{"compound": "Si2CGe", "space_group": "No. 8", "method": "GGA-PBEsol", "volume [Å³ per atom]": 15.0}